compound & symmetry & functional & remark & E$_{f}$ [eV atom⁻¹] \\
\hline
Ag$_{2}$CdVS$_{2}$Te$_{2}$ & Fmm2, no. 42 & r2SCAN+rVV10 & doubtful: it includes the strain energy of another functional's geometry & -0.4 \\